TiN(100) (clean surface), reaction Ru(acac)2(CO)2 → C12H13O6Ru* + H* (by C-H scission, with the H going to the surface's N; Ru(acac)2(CO)2 = bis(acetylacetonato)dicarbonylruthenium) at a full inhibitor layer of bis(dimethylamino)dimethylsilane (bound by SiMe2(NMe2)2 → SiC4H12N* + C2H6N*; 1.1 per nm²), 1.78 nm² cell | r2SCAN+rVV10 | reacting H···N separation at the transition state: 1.24 angstrom | reacting C···H separation at the transition state: 1.57 angstrom | reacting C···Ti separation at the transition state: 2.54 angstrom